DFT-HSE06 gives Cl substituting for O in an orthorhombic Hf₀.₅Zr₀.₅O₂ stack between TiN(111) electrodes with 5.6 nm⁻² excess O (1.6 Å from the outermost atomic plane of the electrode at interface 2, coordinated by 3 Ti and 1 Zr, 6.3×10¹³ cm⁻²) (remark: one site in one model; run without spin; only its sign was checked against measurements) a shift of the electron barrier (positive if the effective work function rises) of -0.12 eV.

harmonic transition-state theory on rev-vdW-DF2 predicts that the reaction Ta(N(CH3)2)* → Ta(CH3NCH2)* + H* on Si-terminated TaSi2(10-12) (remark: this method missed its lab check on barriers; the barrier may be too low, as DFT didn't follow the whole path) has a log10 of the forward rate constant in s⁻¹ (200 °C) of 3.2, a log10 of the forward rate constant in s⁻¹ (300 °C) of 4.8, a log10 of the forward rate constant in s⁻¹ (400 °C) of 6.0 and a log10 of the backward rate constant in s⁻¹ (300 °C, per site at unit coverages) of 6.0.

TASK on r2SCAN geometries gives tetragonal SnO₂ (P42/mnm) doped with 5.7×10²⁰ cm⁻³ Nb (2.08% of the Sn sites) (neutral dopants arranged periodically, fixed undoped r2SCAN cell, without spin-orbit interaction) (remark: not checked against measurements; dopant states pin the Fermi level, so the carrier count is an estimate) a Fermi level above the conduction band edge of 0.656 eV.

r2SCAN-D4//ωB97X-D3(BJ) predicts that the gas-phase DEA channel GeO(OH)₂ + e⁻ → GeO(OH) + OH⁻ (remark: not checked against measurements) has a thermochemical threshold energy at 0 K of 2.10 eV.

HSE06 on r2SCAN geometries gives an O atom (bonded to 2 In and 1 Zn; 2.42 Å from the defect) at an O vacancy (charge +2; the missing O was bonded to 1 In, 1 Ga and 1 Zn; nearest metals In at 2.2 Å, Zn at 2.2 Å, Ga at 2.8 Å, Zn at 3.1 Å and In at 3.5 Å) in InGaZnO₄ in a low-density amorphous state at 5.24 g/cm³ (remark: such values missed their lab check; a learned potential made the glass; includes a lasting rearrangement of the glass) a quadrupole coupling C_Q of ¹⁷O of -5.55 MHz.

DFT-HSE06 gives the hydrogen interstitial in sapphire (Al₂O₃) (spin state with total moment 0 μB for defect charge +1 and 1 μB for defect charge 0) (remark: one charge is never the lowest (negative U); such values missed their lab check) a relaxation energy (charge +1, from the geometry of charge 0) of 4.21 eV.

detailed balance with unit sticking on optB88-vdW//rev-vdW-DF2 gives Al(Me-amd)(C₂H₅)₂ adsorption on the Al/Rh-terminated (110) surface of RhAl (Me-amd: N,N'-dimethylacetamidinate) (remark: the same calculation in rev-vdW-DF2 missed its lab check on binding energies) a log10 of the desorption rate constant in s⁻¹ (200 °C) of 2.1, a log10 of the desorption rate constant in s⁻¹ (300 °C) of 5.5 and a log10 of the desorption rate constant in s⁻¹ (400 °C) of 7.8.

ωB97M-V/SMD//B3LYP-D4 with 12 explicit outer waters plus a DLPNO-CCSD(T) correction found without them predicts that the aqueous ligand substitution [Ge(H₃SiO₄)(OH)₃] + H₄SiO₄ → [Ge(H₃SiO₄)₂(OH)₂] + H₂O (ligand, in any protonation state: silicate) (remark: not checked against measurements, and ωB97M-V/SMD's mean absolute error on binding constants is 1.8 log units) has a log10 of the equilibrium constant at 25 °C of -1.5.